Formula	Symmetry	System	Theory	Spin polarisation near the Fermi level [%]
Rh₆CoNi	Pmma, No. 51	2 + 2 superlattice	PBEsol	1.13